First-principles data

zb-GaN:Mg,Ti with Mg on 25% and Ti on 25% of cation sites (zero pressure, one Ga$_{24}$Mg$_{12}$Ti$_{12}$N$_{48}$ SQS) was studied in DFT (PBEsol) (remark: not checked against measurements), where its energy relative to the wurtzite phase equals 48.7 meV per formula unit.